formula	case	method	remark	result
niobium cluster (n = 6) on a bare monoclinic-phase HfO2(-111) substrate	most stable cluster geometry obtained, surface reaction not included	DFT (PBEsol)	the same calculation in r2SCAN+rVV10 missed its lab check; the program warned about an electronic state	per-atom atomization energy of the supported cluster, to free atoms and the bare surface 5.83 eV
Sb_3 cluster on TiN(111) with NH at 100% of the next-layer N sites	most stable cluster geometry obtained, surface reaction not included	r²SCAN+rVV10	this method missed its lab check; a lower flat form between the capping groups may have been missed; an idealized termination	per-atom atomization energy of the supported cluster, to free atoms and the bare surface 2.09 eV
Sb5 supported on 4H-SiC(0001) with one H bonded to every surface Si atom	most stable cluster geometry obtained, surface reaction not included	r²SCAN+rVV10	this method missed its lab check	per-atom atomization energy of the supported cluster, to free atoms and the bare surface 2.22 eV; energy to split into supported clusters of 3 and 2 atoms 2.47 eV
2-atom Sn cluster on Ru(0001) covered by a full monolayer of H in fcc hollow sites	most stable cluster geometry obtained, surface reaction not included	DFT (PBEsol)	the same calculation in r2SCAN+rVV10 missed its lab check; the program warned about an electronic state	per-atom atomization energy of the supported cluster, to free atoms and the bare surface 3.84 eV
a 3-atom Bi cluster on θ-TaN(0001), with a full layer of NH in the places of the next N	lowest form found, unreacted with the surface	RPBE	the same calculation in r2SCAN+rVV10 missed its lab check; an idealized termination	per-atom atomization energy of the supported cluster, to free atoms and the bare surface 1.49 eV
Zn_4 cluster adsorbed on a freestanding MoS2 monolayer with a top-side S vacancy concentration of 1/16	most stable cluster geometry obtained, surface reaction not included	HSE06+D3(BJ)//r²SCAN+rVV10	the same calculation in r2SCAN+rVV10 missed its lab check	per-atom atomization energy of the supported cluster, to free atoms and the bare surface 1.04 eV
Pd6 supported on trimethylsilylated α-cristobalite SiO2(101) with OSiMe3 and OH surface densities of 2.4 and 2.4 nm⁻², respectively	most stable cluster geometry obtained, surface reaction not included	HSE06+D3(BJ)//r²SCAN+rVV10	the same calculation in r2SCAN+rVV10 missed its lab check; may include a change of the surface itself; an atom lies within the surface	per-atom atomization energy of the supported cluster, to free atoms and the bare surface 1.98 eV
a 6-atom Nb cluster on monolayer 1T-PtSe2	lowest form found, unreacted with the surface	DFT (PBEsol)	the same calculation in r2SCAN+rVV10 missed its lab check; a much lower form may have been missed; a larger cell may hold a lower, longer shape; rests on an intact structure that is metastable against reacting with the surface; the program warned about an electronic state; the flat form isn't level	per-atom atomization energy of the supported cluster, to free atoms and the bare surface 5.68 eV